DFT results

NiCoTiMg (space group F-43m, No. 216)
functional: r2SCAN
real part of the relative permittivity at 633 nm: 3.1
imaginary part of the dielectric function at 633 nm: 27

Pt5RhZr2 (space group Pbam, No. 55)
functional: r2SCAN
small-sphere absorption in water over the 400–700 nm range: 6.9 μm²/μm³
small-sphere absorption in water over the 700–1350 nm range: 2.5 μm²/μm³